Simulation summary

- polar o-HfO2 with 3.12% of the cations replaced by Sr and 1.56% of the O sites left vacant as compensation, (001) film, +2% biaxial strain, one Hf31SrO63 SQS: r2SCAN+rVV10 crystal density 10.024 g/cm^3, ω_eff of the polar phonons 280 cm-1
- wurtzite GaN with 50% Sc on the cation sublattice, unstressed, disorder represented by a single Ga24Sc24N48 quasirandom cell: r2SCAN+rVV10 crystal density 4.690 g/cm^3, effective polar phonon frequency for E ⊥ c 536 cm-1, effective polar phonon frequency for E ∥ c 423 cm-1
- P42/nmc-phase Hf0.25Zr0.75O2 whose cation sites are 12.5% Y and whose O sites are 3.12% vacant, the vacancies compensating the dopant, unstressed, disorder represented by a single Zr21Hf7Y4O62 quasirandom cell: r2SCAN+rVV10 (remark: the tetragonal cell is distorted, and is tetragonal only on average) crystal density 6.935 g/cm^3, ω_eff of the polar phonons 246 cm-1
- P42/nmc-phase Hf0.5Zr0.5O2 whose cation sites are 12.5% Al and whose O sites are 3.12% vacant, the vacancies compensating the dopant, unstressed, disorder represented by a single Hf14Zr14Al4O62 quasirandom cell: r2SCAN+rVV10 (remark: the tetragonal cell is distorted, and is tetragonal only on average) crystal density 7.742 g/cm^3, ω_eff of the polar phonons 288 cm-1
- solid In(hfac)3, molecular crystal, space group P21/c, Z = 4 in the primitive cell, hypothetical structure based on the Cr analogue: rev-vdW-DF2 calculated density 2.200 g/cm^3, unit cell dimension along the unique axis 12.977 angstrom
- P42/nmc-phase ZrO2 whose cation sites are 6.25% La and whose O sites are 1.56% vacant, the vacancies compensating the dopant, polar-phase (111) in-plane lattice, ε∥ = -2%, this phase in its lowest-energy epitaxial orientation, single quasirandom Zr30La2O63 supercell: r2SCAN+rVV10 crystal density 6.123 g/cm^3, ω_eff of the polar phonons 144 cm-1
- Be/Si co-substituted wurtzite GaN with cation-site fractions of 8.33% Be and 8.33% Si, unstressed, disorder represented by a single Ga40Be4Si4N48 quasirandom cell: r2SCAN+rVV10 crystal density 5.777 g/cm^3, effective polar phonon frequency for E ⊥ c 567 cm-1, effective polar phonon frequency for E ∥ c 536 cm-1
- In/Gd co-substituted wurtzite AlN with cation-site fractions of 4.17% In and 4.17% Gd, unstressed, disorder represented by a single Al44In2Gd2N48 quasirandom cell: r2SCAN+rVV10 crystal density 3.834 g/cm^3, effective polar phonon frequency for E ⊥ c 644 cm-1, effective polar phonon frequency for E ∥ c 586 cm-1
- amorphous WSi2, without spin: PBEsol on rescaled r2SCAN cells (remark: not checked against measurements; a learned potential made the glass) volumetric mass density 9.08 g/cm^3
- wurtzite ZnO, (0001) film at -1% biaxial strain: r2SCAN+rVV10 crystal density 5.828 g/cm^3, effective polar phonon frequency for E ⊥ c 410 cm-1, effective polar phonon frequency for E ∥ c 398 cm-1
- P42/nmc-phase ZrO2 whose cation sites are 12.5% Y and whose O sites are 3.12% vacant, the vacancies compensating the dopant, polar-phase (001) in-plane lattice, ε∥ = +2%, this phase in its lowest-energy epitaxial orientation, single quasirandom Zr28Y4O62 supercell: r2SCAN+rVV10 (remark: the tetragonal cell is distorted, and is tetragonal only on average) crystal density 5.687 g/cm^3, ω_eff of the polar phonons 251 cm-1
- O-deficient orthorhombic Pca2_1 HfO2 with uncompensated vacancies on 3.12% of the O sites, (111)-oriented film, -2% biaxial strain, Hf32O62 supercell: r2SCAN+rVV10 crystal density 10.827 g/cm^3, ω_eff of the polar phonons 329 cm-1